{"compound": "GeSiO4", "space_group": "Cmmm, #65", "method": "HSE06@PBE", "theoretical lowest direct bandgap [eV]": 5.043}